{"formula": "LaEuCuO4", "sg": "I4mm", "xc": "r²SCAN", "electron mass (in the ab plane) [m_e]": 0.56}
{"formula": "NaLi2VF6", "sg": "R3, No. 146", "xc": "r2SCAN+U", "volume [Å³/atom]": 11}
{"formula": "Ba9As4S15", "sg": "R3m, No. 160", "xc": "r2SCAN+rVV10", "mean Bader basin volume (Ba) [Å³]": 27.2, "mean Bader basin volume (As) [Å³]": 22.9, "mean Bader basin volume (S) [Å³]": 32.7}
{"formula": "LiScCoSb", "sg": "F-43m, No. 216", "xc": "r²SCAN", "distance to the next valence band [eV]": 0.24}
{"formula": "La2Au3SnGe4", "sg": "P-4m2, No. 115", "xc": "r²SCAN", "electrons per atom (filled shells, La 5d)": 2.1, "band centre from the Fermi level (filled shells, La 5d) [eV]": -3.08, "electrons per atom (filled shells, La 4f)": 0.2, "band centre from the Fermi level (filled shells, La 4f) [eV]": -1.69, "electrons per atom (filled shells, Au 5d)": 9.5, "band centre from the Fermi level (filled shells, Au 5d) [eV]": -5.62}
{"formula": "RbAgYF5", "sg": "C2/c, No. 15", "xc": "r²SCAN", "mean Bader basin volume (Rb) [Å³]": 26.7, "mean Bader basin volume (Ag) [Å³]": 24.2, "mean Bader basin volume (Y) [Å³]": 12.4, "mean Bader basin volume (F) [Å³]": 17.4}
{"formula": "YAg5Zn7", "sg": "Imm2, No. 44", "xc": "r²SCAN", "electrons per atom (filled shells, Y 4d)": 2.5, "band centre from the Fermi level (filled shells, Y 4d) [eV]": -2.02, "electrons per atom (filled shells, Ag 4d)": 9.8, "band centre from the Fermi level (filled shells, Ag 4d) [eV]": -5.29, "electrons per atom (filled shells, Zn 3d)": 10, "band centre from the Fermi level (filled shells, Zn 3d) [eV]": -7.52}
{"formula": "ordered Ba0.5Sr0.5RhIn2", "sg": "Amm2, No. 38", "xc": "r²SCAN", "shear modulus [GPa]": 25.6, "Young's modulus [GPa]": 65.9, "Poisson ratio": 0.29, "density [g/cm³]": 7.36, "hydrostatic bulk modulus [GPa]": 46.2, "universal anisotropy index": 1.6}
{"formula": "C6H4B2Cl6N2Se", "sg": "C2/c, No. 15", "xc": "r2SCAN+rVV10", "formation energy [eV/atom]": -0.4}
{"formula": "NbRh6Ga5", "sg": "Immm, No. 71", "xc": "r²SCAN", "mean Bader basin volume (Nb) [Å³]": 12.1, "mean Bader basin volume (Rh) [Å³]": 16.5, "mean Bader basin volume (Ga) [Å³]": 11.3}
{"formula": "TaV2Al4", "sg": "I4/mmm", "xc": "r²SCAN", "mean interband ε2 from 800 to 2500 nm": 24}
{"formula": "Cr2P3O10", "sg": "P21/m", "xc": "r2SCAN+U", "nearest neighbours (P–O) [Å]": 1.49, "nearest neighbours (Cr–O) [Å]": 1.94}